At the PW91 level, ordered Sn0.25Si0.625Ge0.125 (P3m1) shows a DOS within ~0.4 eV of EF of 0.078 states/eV per atom.
At the DFT-LDA level, the Co2Cu2Al (110) surface (Imm2) (thickness t = 4.1 Å) (remark: doubtful: it includes the strain energy of another functional's geometry) shows a surface energy per unit area of 2.25 J m-2.
According to DFT (PBE), a sheet of Sb2Se2Te (R3m) (3 layers) (remark: doubtful) has an EA of 3.98 eV.
At the DFT-LDA level, the AlCu (100) surface (C2/m) (thickness t = 17.3 Å) shows a vacuum work function of 4.67 eV.
At the PET-OMat-S (machine-learned potential) level, the Hg (11-20) surface (P6/mmm) (thickness t = 8.4 Å) shows a surface energy per unit area of 0.05 J m-2.
At the RPBE level, Hf3Co3Ge2Si (P-6) (remark: doubtful) shows a highest spin magnetic moment among all atomic sites of 0.252 μB.
According to DFT (PBEsol), the (010) surface of SnGe2SeTe2 (Cm) (8.3 Å film) has an average nearest-neighbor distance of 2.715 Å, an extent of the slab's atomic coordinates along the surface normal of 6.643 Å and a smallest interatomic separation of 2.562 Å.
According to DFT (PBEsol), MgZnSi2O6 (C2/c) (remark: doubtful: the cell and its end members may not have kept one structure) has a ΔH_mix relative to MgSiO3 (C2/c) and ZnSiO3 (C2/c) of -13.68 meV per atom.
At the DFT (PBEsol) level, Ag(Co) (16-fold site) in Co (Fd-3m) (site fraction 1/24) shows a cell length a of 6.445 Å, a mean dopant–neighbour distance over the 16 closest atoms of 2.762 Å and a relative change in volume per atom of 1.952 %.
According to DFT (PBE), the Mn2FeGe (100) surface (Ama2) (thickness t = 6.2 Å) has a net magnetization of 1.48 μB per atom.
At the r²SCAN+D4 level, Bi8O8Te3Se (C2/m) shows a volume per atom of 19.7 A^3/atom.
According to SevenNet-l3i5 (machine-learned potential), HfZrGe2O8 (I-4) has an enthalpy of formation of -2.55 eV atom⁻¹.